First-principles data

Q: What does r2SCAN give for Mo₆PaS₈ (No. 148)?
A: The effective density of valence states at 300 K is 1.3e+20 per cm³, the distance to the next valence band of its spin is 0.21 eV and the distance to the valence top of the other spin is 0.22 eV.